Simulation summary

## triclinic La4Y2O9 in P1, no. 1, F replacing O (site 8 of 9), substitution level 1/18
GGA-PBEsol results
remark: doubtful: it relaxed to a cell whose proportions differ from the given one's by over 8%
net magnetic moment of the simulation cell (spin only): 1 Bohr magnetons
highest spin moment of any atom: 0.068 Bohr magnetons

## tetragonal Cs2SrMgBi2 in P-4m2, no. 115, neutral Cs on the Sr site, 24-atom supercell
GGA-PBEsol results
net magnetic moment of the simulation cell (spin only): 1 Bohr magnetons
highest spin moment of any atom: 0.132 Bohr magnetons

## monoclinic Mn2SCl2 in C2/m, no. 12, Cr replacing Mn, substitution level 1/12
rVV10 results
net magnetic moment of the simulation cell (spin only): 1 Bohr magnetons
highest spin moment of any atom: 4.322 Bohr magnetons

## orthorhombic Pb4SSe3 in Imm2, no. 44, neutral Pb on the Se site (site 2 of 2), 32-atom supercell
DFT-LDA results
remark: doubtful
net magnetic moment of the simulation cell (spin only): 0.050 Bohr magnetons

## orthorhombic BaTa6O16 in Amm2, no. 38, P replacing O (site 10 of 10), 6.25% P doping
GGA-PBEsol results
net magnetic moment of the simulation cell (spin only): 1 Bohr magnetons
highest spin moment of any atom: 0.489 Bohr magnetons

## orthorhombic Li2MgI4 in Cmmm, no. 65, neutral I on the Mg site, 42-atom supercell
GGA-PBEsol results
net magnetic moment of the simulation cell (spin only): 3 Bohr magnetons
highest spin moment of any atom: 1.080 Bohr magnetons

## cubic Ba2TiSnO6 in Fm-3m, no. 225, N replacing O, substitution level 1/24
GGA-PBEsol results
net magnetic moment of the simulation cell (spin only): 0.999 Bohr magnetons
highest spin moment of any atom: 0.458 Bohr magnetons

## monoclinic MgAl4O7 in C2/c, no. 15, Zn replacing Al (site 2 of 2), substitution level 1/16
r²SCAN results
net magnetic moment of the simulation cell (spin only): 1 Bohr magnetons
highest spin moment of any atom: 0.287 Bohr magnetons